Calculated properties

lithium antimony hexafluoride (LiSbF<sub>6</sub>) (Fm-3m, #225), (100) face by band alignment in G0W0 (on r2SCAN's bands) => quasiparticle ionisation energy (IE) from G_0W_0 13.95 eV, G0W0 electron affinity of the most stable surface 3.23 eV
4H-stannic selenide by G0W0 with spin-orbit coupling => calculated bandgap 0.87 eV; vs experiment: SnSe2 (P-3m1): band gap 1.03 eV
Be<sub>3</sub>Rh<sub>4</sub>Ti (P4/mmm, #123), (112) face by r2SCAN => work function φ 4.67 eV
antiperovskite Ti3InC (Pm-3m), (100) surface by r2SCAN => r²SCAN adsorption energy of F -2.51 eV
CuGeAsTe (I212121), (103) surface by r2SCAN+rVV10 => work function φ 4.89 eV
MnNi<sub>4</sub>Zn<sub>3</sub> (I4/mmm, #139) by r2SCAN => maximum on-site magnetic moment 3.70 Bohr magnetons, J<sub>s</sub> 0.60 T, magnitude of the spin polarization at the Fermi level 0.00 %, energy gain of the FM state over the most stable alternative spin configuration 57 meV per magnetic atom
Rh2FeSn (I4/mmm) by r2SCAN => E<sub>f</sub> -0.38 eV per atom
Rb2Pb2Te3 (C2/c) by r2SCAN+rVV10 => bulk elastic modulus 22 GPa
BMoNdO<sub>6</sub> (P2<sub>1</sub>/c, #14), (100) face by r2SCAN => surface energy γ 0.58 J m-2
N<sub>8</sub>WZr<sub>7</sub> (Fm-3m, #225) by r2SCAN+rVV10 => volume per atom 11.7 Å³/atom
luberoite (Pt<sub>5</sub>Se<sub>4</sub>), (001) face by r2SCAN => work function φ 5.33 eV
Ca4Ni4Ge3 (Cmcm), (010) surface, no spin by r2SCAN => work function φ 2.56 eV
Al<sub>5</sub>Cu<sub>2</sub>Zr (I4/mmm, #139), (114) face by r2SCAN => surface energy γ 1.16 J m-2
GdLuO<sub>3</sub> (Pnma, #62) by r2SCAN => calculated bandgap 4.31 eV
Er2NiCu (Amm2, orthorhombic) by r2SCAN (remark: 4f moments left out) => net spin moment 0.00 μ_B/atom
AgInMg<sub>14</sub> (P4/mmm, #123) by r2SCAN => shear modulus μ 15 GPa, Young's modulus of elasticity 41 GPa
Pd<sub>2</sub>Sc<sub>7</sub>Te<sub>2</sub> (Imm2, #44), point defect V<sub>Sc</sub><sup>0</sup>, under scandium-rich conditions by r2SCAN => formation energy E<sub>f</sub> 1.67 eV
Au<sub>3</sub>Sn<sub>2</sub>Yb<sub>2</sub> (R-3m, #166) by r2SCAN+rVV10 => E<sub>f</sub> -0.76 eV per atom
Al<sub>2</sub>Hf<sub>3</sub>Pd<sub>3</sub> (C2/m, #12), (20-3) face by r2SCAN => surface energy γ 1.87 J m-2
Cl<sub>9</sub>Cs<sub>3</sub>Hg<sub>2</sub>Mn (R-3m, #166) by HSE06+D3 => E<sub>f</sub> -1.62 eV per atom
BiGe<sub>15</sub>Hf<sub>24</sub> (Imm2, #44) by r2SCAN => bulk elastic modulus 140 GPa
TaVReS6 (P1, triclinic) by r2SCAN+rVV10 => net spin moment 0.00 μ_B/atom
Ag<sub>2</sub>GeK<sub>2</sub>Se<sub>4</sub> (Fddd, #70) by r2SCAN+rVV10 => volume per atom 27.2 Å³/atom
In<sub>2</sub>Ni<sub>9</sub>Tb (P4/mbm, #127) by r2SCAN (remark: 4f levels left out) => calculated bandgap 0.00 eV
TlAgSe (Pnma) by HSE06 => calculated bandgap 1.07 eV
HfO<sub>6</sub>Pb<sub>2</sub>Zr (Cm, #8), (010) face, alternative slab cut by r2SCAN => surface energy γ 1.02 J m-2
Ca<sub>3</sub>Fe<sub>2</sub>O<sub>8</sub>Ti (P2<sub>1</sub>, #4) by r2SCAN+U => maximum on-site magnetic moment 3.96 Bohr magnetons, J<sub>s</sub> 0.00 T, energy gain of the FM state over the most stable alternative spin configuration -103 meV per magnetic atom
Lu3PtAl3Ge2 (P-62m) by r2SCAN => shear modulus μ 66 GPa, Young's modulus of elasticity 165 GPa
NbO<sub>6</sub>TiY (P2<sub>1</sub>/c, #14) by r2SCAN+U => volumetric mass density 5.12 g/cm3, E<sub>hull</sub> (compound itself excluded from the hull) 9 meV per atom
Sr2Ru3O8 (C2/m), (111) surface by RPBE => energy of hydrogen adsorption with the revised Perdew–Burke–Ernzerhof (RPBE) functional -0.78 eV
Hf<sub>24</sub>LiSi<sub>15</sub> (Imm2, #44), (011) face by r2SCAN => surface energy γ 2.04 J m-2
CrIr<sub>2</sub>V (P4/mmm, #123), (212) face by r2SCAN => surface energy γ 2.68 J m-2